Calculated properties

## isolated Co adatom on Co(0001) with 0.25 ML of Cr substituted into the surface layer
RPBE results
remark: the added element's arrangement is assumed
nearest-neighbour distance to Co at the saddle point for the most facile hop: 2.20 angstrom
z_TS − z_top(clean) for the lowest-barrier hop: 1.61 angstrom
QTAIM (Bader) charge at the saddle point of the lowest-barrier hop: -0.05 e
magnitude of the adatom's Hirshfeld spin moment at the transition state of the lowest-barrier hop: 1.87 Bohr magnetons